Within r²SCAN, Zn on Hf's site near the interface of amorphous HfO2 on amorphous InGa3Zn2O8 (1.3 Å into the amorphous HfO2 from interface 2, at a site bonded to 6 O) (remark: one site in one model; a metastable level in HSE06; not converged with the cell's size; the same calculation in HSE06 missed its lab check) is found to have a Fermi level above the amorphous InGa3Zn2O8 VBM at which charge states -1 and -2 have equal formation energy of 0.57 eV. Within r2SCAN+rVV10, the Ag(111)/w-ZnO(0001)/Ag(111) capacitor in short circuit (8 cation planes thick, fcc Ag strained to fit the film, abrupt single-domain model, at the interface that the polarization points toward) (remark: not checked against measurements) is found to have a distance between the film's outermost cation plane and the first electrode plane of 2.39 Å, a first-layer buckling of the electrode of 0.13 Å, a σ_Bader (electrode half next to the interface) of -1.39 e/nm², an average Bader charge of the film's outermost O atoms of -1.25 e and a greatest out-of-plane protrusion of the film's O atoms past its interfacial cation layer of -0.67 Å. Within PBEsol, Mg and Ti co-doped wurtzite AlN (8.33% and 8.33% of cation sites, respectively) (ε = -2% (biaxial), (0001) film, Al40Mg4Ti4N48 SQS supercell, collective wurtzite-to-wurtzite inversion via the layered-hexagonal geometry) (remark: the same calculation in r2SCAN+rVV10 missed its lab check; real films switch at far lower fields) is found to have an E_c,int from the path's maximum slope, forward direction of 36.4 MV/cm and a backward-switching intrinsic E_c, from the steepest gradient of the energy–polarization path of 35.1 MV/cm. An ordered alloy formed by replacing 1 out of every 16 Ge atoms with Mg in germanium (Ge) [Fd-3m, cubic] (neutral Ge15Mg supercell, space group F-43m, uniaxial tension along [111], all other stress components relaxed) was studied in r²SCAN (remark: on a k-mesh that may miss the band edges), where its calculated E_LUMO − E_HOMO at tensile strain ε = 0% (0 in case of carrier doping by the impurity) equals 0.00 eV, its calculated E_LUMO − E_HOMO at tensile strain ε = 1% (0 in case of carrier doping by the impurity) equals 0.00 eV, its calculated E_LUMO − E_HOMO at tensile strain ε = 2.5% (0 in case of carrier doping by the impurity) equals 0.00 eV, its calculated E_LUMO − E_HOMO at tensile strain ε = 5% (0 in case of carrier doping by the impurity) equals 0.00 eV, its calculated E_LUMO − E_HOMO at tensile strain ε = 7.5% (0 in case of carrier doping by the impurity) equals 0.00 eV and its calculated E_LUMO − E_HOMO at tensile strain ε = 10% (0 in case of carrier doping by the impurity) equals 0.00 eV. I_{As} in ordered AlSb0.125As0.875 [F-43m, cubic] (ordered compound, not a random alloy, Wyckoff site 4b, 4 × Al at d_avg = 2.48 Å) was studied in r2SCAN with HSE06 band edges (remark: a charge may not be stable), where its double donor level (2+/+) above E_v equals 1.38 eV, its double donor level (2+/+) below E_c equals 0.28 eV, its donor level (+/0) above E_v equals 1.41 eV and its donor level (+/0) below E_c equals 0.24 eV. Within harmonic transition-state theory on r2SCAN+rVV10//rev-vdW-DF2, the reaction Ir(EtCp)(cod)* → Ir(cyclo[C(CHCH3)CHCHCHCH])(cod)* + H* on Ir(211) precovered with 7.7 NH per nm² (1.82 nm² cell, cod: 1,5-cyclooctadiene) (remark: the same calculation in rev-vdW-DF2 missed its lab check on clean surfaces' barriers; may be too fast, as any rise to the separated fragments isn't counted) is found to have a decadic logarithm of the reactive sticking coefficient at 300 °C in the absence of blocking by the layer of -4.4. Within r2SCAN+rVV10, the reaction Si-N + H2 → Si-H + H-N of one molecule with one Si-N bond in amorphous Si4O5N2 (at one 1.84 Å bond picked for a low transition state and for a low product, with the attacked Si bonded to 3 O and 1 N, and the leaving N to 3 Si at angles of 110° and 142° to the bond, at the transition state) (remark: a learned potential made the glass) is found to have an imaginary vibrational frequency with the remaining glass atoms frozen of 472 1/cm, an internuclear distance r between the attacked silicon and the leaving nitrogen of 2.63 Å, a r(Si_attacked–H_mol) for the molecule's attacking atom of 1.85 Å, a H–H separation between the attacking and transferring atoms of the molecule of 0.82 Å and an interatomic distance between the departing N and the migrating H of 1.77 Å. Within r²SCAN, α-Ga2O3 (R-3c) doped with Al on 3.12% of the Ga sites (1.3×10²¹ cm⁻³) (periodic charge-neutral doping, pristine r2SCAN lattice constants, SOC not included) (remark: not checked against measurements) is found to have a ΔE_VBM (doped minus undoped, host cores aligned) of 0.008 eV, an unfolded spectral weight of the valence band maximum of 99 %, an Al character of the VBM of 0.1 %, a ΔE_CBM (doped minus undoped, host cores aligned) of 0.039 eV, a retained spectral weight at the conduction band minimum (CBM) of 100 % and a percentage contribution of aluminum to the conduction band minimum (CBM) of 0.7 %.